Computed values

DD-r2SCAN gives Cd on Si's site in 4H-SiC (space group P63mc) (on the hexagonal site of Si, net spin 3 μB at charge +1 and 2 μB at charge 0) (remark: such values missed their lab check) a reorganization energy in charge state +1, from the optimized geometry of charge state 0 of 0.27 eV, a Huang-Rhys parameter for charge state +1, from the relaxed geometry of charge state 0 of 4.5, an effective phonon energy at charge +1, +1/0 configuration coordinate of 49 meV, a reorganization energy in charge state 0, from the optimized geometry of charge state +1 of 0.30 eV, a Huang-Rhys parameter for charge state 0, from the relaxed geometry of charge state +1 of 4.7 and an effective phonon energy at charge 0, +1/0 configuration coordinate of 53 meV. HISS gives a gallium–nitrogen divacancy (VGa–VN) in wurtzite gallium nitride (M_tot = 2 μ_B at q = +2, M_tot = 1 μ_B at q = +1) (remark: such values missed their lab check) a reorganization energy in charge state +2, from the optimized geometry of charge state +1 of 0.71 eV, a Huang-Rhys parameter for charge state +2, from the relaxed geometry of charge state +1 of 17, an effective phonon energy at charge +2, +2/+1 configuration coordinate of 37 meV, a reorganization energy in charge state +1, from the optimized geometry of charge state +2 of 0.74 eV, a Huang-Rhys parameter for charge state +1, from the relaxed geometry of charge state +2 of 17 and an effective phonon energy at charge +1, +2/+1 configuration coordinate of 39 meV. HISS gives a Pt interstitial (Pt_i) in alpha-quartz silica (M_tot = 1 μ_B at q = +1, M_tot = 0 μ_B at q = 0) (remark: such values missed their lab check) a reorganization energy in charge state +1, from the optimized geometry of charge state 0 of 1.94 eV, a Huang-Rhys parameter for charge state +1, from the relaxed geometry of charge state 0 of 97, an effective phonon energy at charge +1, +1/0 configuration coordinate of 17 meV, a reorganization energy in charge state 0, from the optimized geometry of charge state +1 of 1.54 eV, a Huang-Rhys parameter for charge state 0, from the relaxed geometry of charge state +1 of 72 and an effective phonon energy at charge 0, +1/0 configuration coordinate of 17 meV. DD-r2SCAN gives Ru incorporated on the Hf sublattice (RuHf) in monoclinic hafnia (M_tot = 0 μ_B at q = -2, M_tot = 1 μ_B at q = -3) (remark: a lower electronic state was found; one charge is never the lowest (negative U); from an extrapolated curve; such values missed their lab check) a reorganization energy in charge state -3, from the optimized geometry of charge state -2 of 2.01 eV. r2SCAN gives a Si self-interstitial (Si_i) in beta-silicon nitride (M_tot = 1 μ_B at q = -1, M_tot = 0 μ_B at q = -2) (remark: such values missed their lab check) a reorganization energy in charge state -1, from the optimized geometry of charge state -2 of 1.51 eV, a Huang-Rhys parameter for charge state -1, from the relaxed geometry of charge state -2 of 40, an effective phonon energy at charge -1, -1/-2 configuration coordinate of 34 meV, a reorganization energy in charge state -2, from the optimized geometry of charge state -1 of 0.96 eV, a Huang-Rhys parameter for charge state -2, from the relaxed geometry of charge state -1 of 23 and an effective phonon energy at charge -2, -1/-2 configuration coordinate of 35 meV. r2SCAN gives an oxygen divacancy (VO–VO) in IGZO (space group P2/m) (cation-ordered cell, pair of O sites: 3 In + 1 Zn neighbours, average bond length 2.12 Å, and 3 In + 1 Zn neighbours, average bond length 2.12 Å, M = 1 μB at charge +1, M = 0 μB at charge 0, metastable structure in charge state 0) (remark: one charge is never the lowest (negative U); one charge would lose its carrier to a band; from an extrapolated curve; such values missed their lab check) a reorganization energy in charge state 0, from the optimized geometry of charge state +1 of 0.73 eV and a Huang-Rhys parameter for charge state 0, from the relaxed geometry of charge state +1 of 38. HISS gives Re incorporated on the Zr sublattice (ReZr) in monoclinic zirconium dioxide (net magnetization 2 μB (q = -1), 1 μB (q = -2), metastable geometry for q = -1) (remark: one charge is never the lowest (negative U); the spin is unsure; a lower electronic state was found; such values missed their lab check) a reorganization energy in charge state -1, from the optimized geometry of charge state -2 of 1.31 eV, a Huang-Rhys parameter for charge state -1, from the relaxed geometry of charge state -2 of 42, an effective phonon energy at charge -1, -1/-2 configuration coordinate of 27 meV, a reorganization energy in charge state -2, from the optimized geometry of charge state -1 of 0.96 eV, a Huang-Rhys parameter for charge state -2, from the relaxed geometry of charge state -1 of 30 and an effective phonon energy at charge -2, -1/-2 configuration coordinate of 26 meV. r2SCAN gives Co at a substitutional site (CoSi) in diamond cubic silicon (space group Fd-3m) (M_tot = 1 μ_B at q = 0, M_tot = 2 μ_B at q = -1) (remark: may be a broken-symmetry spin state; such values missed their lab check) a reorganization energy in charge state 0, from the optimized geometry of charge state -1 of 0.08 eV, a Huang-Rhys parameter for charge state 0, from the relaxed geometry of charge state -1 of 4.1, an effective phonon energy at charge 0, 0/-1 configuration coordinate of 20 meV, a reorganization energy in charge state -1, from the optimized geometry of charge state 0 of 0.09 eV, a Huang-Rhys parameter for charge state -1, from the relaxed geometry of charge state 0 of 4.8 and an effective phonon energy at charge -1, 0/-1 configuration coordinate of 20 meV. DD-r2SCAN predicts that a vacancy on the Si sublattice (VSi) in zinc blende Si0.5Ge0.5 (ordered alloy, total magnetic moment 2 μB for q = -2 and 1 μB for q = -3) (remark: the spin is unsure; such values missed their lab check) has a reorganization energy in charge state -2, from the optimized geometry of charge state -3 of 0.12 eV, a Huang-Rhys parameter for charge state -2, from the relaxed geometry of charge state -3 of 8.8, an effective phonon energy at charge -2, -2/-3 configuration coordinate of 14 meV, a reorganization energy in charge state -3, from the optimized geometry of charge state -2 of 0.13 eV, a Huang-Rhys parameter for charge state -3, from the relaxed geometry of charge state -2 of 9.2 and an effective phonon energy at charge -3, -2/-3 configuration coordinate of 14 meV. HSE06 predicts that a vacancy on the Si sublattice (VSi) in sinoite (disilicon dinitride oxide) (net magnetization 1 μB (q = -1), 0 μB (q = -2), metastable geometry for q = -1) (remark: one charge is never the lowest (negative U); such values missed their lab check) has a reorganization energy in charge state -1, from the optimized geometry of charge state -2 of 0.90 eV, a Huang-Rhys parameter for charge state -1, from the relaxed geometry of charge state -2 of 13, an effective phonon energy at charge -1, -1/-2 configuration coordinate of 57 meV, a reorganization energy in charge state -2, from the optimized geometry of charge state -1 of 1.16 eV, a Huang-Rhys parameter for charge state -2, from the relaxed geometry of charge state -1 of 17 and an effective phonon energy at charge -2, -1/-2 configuration coordinate of 61 meV. DD-r2SCAN predicts that N incorporated on the O sublattice (NO) in monoclinic gallium(III) oxide (3-coordinate O site, mean O–Ga bond length 1.87 Å, spin-only moments 0 μB (charge +1) and 1 μB (charge 0)) (remark: a lower electronic state was found; such values missed their lab check) has a reorganization energy in charge state +1, from the optimized geometry of charge state 0 of 2.38 eV, a Huang-Rhys parameter for charge state +1, from the relaxed geometry of charge state 0 of 30, an effective phonon energy at charge +1, +1/0 configuration coordinate of 80 meV and an effective phonon energy at charge 0, +1/0 configuration coordinate of 35 meV. r2SCAN gives Ta on Ge's site in diamond-cubic Ge (space group Fd-3m) (net spin 1 μB at charge 0 and 2 μB at charge -1) (remark: such values missed their lab check) a reorganization energy in charge state 0, from the optimized geometry of charge state -1 of 0.03 eV, a Huang-Rhys parameter for charge state 0, from the relaxed geometry of charge state -1 of 1.9, an effective phonon energy at charge 0, 0/-1 configuration coordinate of 15 meV, a reorganization energy in charge state -1, from the optimized geometry of charge state 0 of 0.03 eV, a Huang-Rhys parameter for charge state -1, from the relaxed geometry of charge state 0 of 1.9 and an effective phonon energy at charge -1, 0/-1 configuration coordinate of 15 meV. r2SCAN predicts that Mg incorporated on the Hf sublattice (MgHf) in ordered Hf0.5Zr0.5O2 (space group Pc) (M_tot = 1 μ_B at q = -1, M_tot = 0 μ_B at q = -2) (remark: one charge is never the lowest (negative U); from an extrapolated curve; such values missed their lab check) has a reorganization energy in charge state -1, from the optimized geometry of charge state -2 of 0.82 eV and a Huang-Rhys parameter for charge state -1, from the relaxed geometry of charge state -2 of 21.